compound, system, theory, remark, result
one N atom on free-standing 1H-MoS2 monolayer doped with one O on an upper-face S site, where it settles when brought in from above, r²SCAN+rVV10, -, elevation above the sheet's mid-plane 3.04 Å; Bader charge q on the N atom -0.95 e; N magnetic moment integrated in the PAW sphere 0.51 Bohr magnetons; closest N···S contact distance between guest and sheet 1.52 Å; largest sheet-atom displacement 0.05 Å; total m_spin 1 Bohr magnetons
atomic boron (one atom) on freestanding 1L 1H-WS2 with one vacancy in the top S sublayer, at the penetration transition state, r²SCAN+rVV10, bonds of the sheet break open, elevation above the sheet's mid-plane -0.23 Å; Bader charge q on the B atom 0.18 e; B magnetic moment integrated in the PAW sphere 0.00 Bohr magnetons; closest B···S contact distance between guest and sheet 1.88 Å; closest B···W contact distance between guest and sheet 2.01 Å; largest sheet-atom displacement 0.51 Å
one Zr atom on free-standing monolayer 1H-WS2 with O in place of one S of the upper face, at the transition state for passing through, r²SCAN+rVV10, -, atom height above the monolayer mid-plane -0.76 Å; Zr Bader charge 1.76 e; Hirshfeld spin moment of Zr 0.00 Bohr magnetons; N↑ − N↓ 0.0 Bohr magnetons; shortest Zr–O distance d_min 2.04 Å; shortest Zr–S distance d_min 2.36 Å
one Pb atom on a substrate-free GaS single layer with an isolated S vacancy in the uppermost S plane, transition state for permeation through the layer, r²SCAN+rVV10, -, atom height above the monolayer mid-plane -0.61 Å; Pb Bader charge 0.78 e; Hirshfeld spin moment of Pb 0.00 Bohr magnetons; N↑ − N↓ 0.0 Bohr magnetons; shortest Pb–Ga distance d_min 2.67 Å; shortest Pb–S distance d_min 2.67 Å